{"compound": "Ti2Cr", "space_group": "I4/mmm", "method": "BLYP", "remark": "doubtful: it includes the strain energy of another functional's geometry", "ΔEf [eV atom⁻¹]": 0.03}
{"compound": "TaPt2S3Se3", "space_group": "Cm", "system": "nanosheet, 1 layer", "method": "rev-vdW-DF2", "ΔEf [eV atom⁻¹]": -0.50}
{"compound": "Sc2Ir", "space_group": "Fd-3m", "method": "optB86b-vdW", "remark": "doubtful: it includes the strain energy of another functional's geometry", "ΔEf [eV atom⁻¹]": -0.78}
{"compound": "WSi2C3", "space_group": "Imm2", "method": "r²SCAN+SOC", "ΔEf [eV atom⁻¹]": 0.21}
{"compound": "HfZrAg", "space_group": "P4/nmm", "method": "MACE-MPA-0 (machine-learned potential)", "remark": "doubtful: it relaxed to a cell whose proportions differ from the given one's by over 8%", "ΔEf [eV atom⁻¹]": -0.06}
{"compound": "Mn2TiS4", "space_group": "C2/m", "method": "DFT-r2SCAN", "remark": "doubtful: it includes the strain energy of another functional's geometry", "ΔEf [eV atom⁻¹]": -1.06}
{"compound": "TaAu5", "space_group": "C2/m", "method": "DFT-r2SCAN", "ΔEf [eV atom⁻¹]": 0.01}
{"compound": "Sc2RhZn", "space_group": "P4/mmm", "method": "DFT-PBEsol", "ΔEf [eV atom⁻¹]": -0.68}
{"compound": "ZnIn8", "space_group": "I4/mmm", "method": "mBEEF", "remark": "doubtful: it includes the strain energy of another functional's geometry", "ΔEf [eV atom⁻¹]": 0.05}
{"compound": "MnFeAl4", "space_group": "P4/mmm", "method": "TM", "remark": "doubtful: it includes the strain energy of another functional's geometry", "ΔEf [eV atom⁻¹]": -0.31}
{"compound": "Mg2ZnSi", "space_group": "Amm2", "method": "DFT-r2SCAN", "ΔEf [eV atom⁻¹]": -0.07}
{"compound": "Ag5Se2S", "space_group": "Imm2", "method": "DFT-r2SCAN", "remark": "doubtful: it includes the strain energy of another functional's geometry", "ΔEf [eV atom⁻¹]": -0.06}
{"compound": "ordered SiS0.5Se1.5", "space_group": "Cm", "method": "rMS-RPBEl", "remark": "doubtful: it includes the strain energy of another functional's geometry", "ΔEf [eV atom⁻¹]": -0.47}
{"compound": "ordered Ti2Ge0.5Si0.5", "space_group": "P4/mcc", "method": "r²SCAN+SOC", "remark": "doubtful: it includes the strain energy of another functional's geometry", "ΔEf [eV atom⁻¹]": -0.67}
{"compound": "CaIrSn3", "space_group": "I4mm", "method": "DFT-HSE06", "remark": "doubtful: it includes the strain energy of another functional's geometry", "ΔEf [eV atom⁻¹]": -0.43}
{"compound": "HfPd4Al3", "space_group": "R-3m", "method": "DFT-PBEsol", "ΔEf [eV atom⁻¹]": -0.83}